Calculated properties

Fr2Rb2Se (R-3m) by isotropic Eliashberg theory in r²SCAN => superconducting temperature by isotropic Eliashberg theory in r2SCAN 0.0 K
BH2Pd4 (Cmmm) by isotropic Eliashberg theory in r²SCAN => superconducting temperature by isotropic Eliashberg theory in r2SCAN 0.2 K
Fr2Cs2Se (R-3m) by isotropic Eliashberg theory in r²SCAN => superconducting temperature by isotropic Eliashberg theory in r2SCAN 0.0 K
H2Ni3Se (P4/nmm) by isotropic Eliashberg theory in r²SCAN => superconducting temperature by isotropic Eliashberg theory in r2SCAN 0.8 K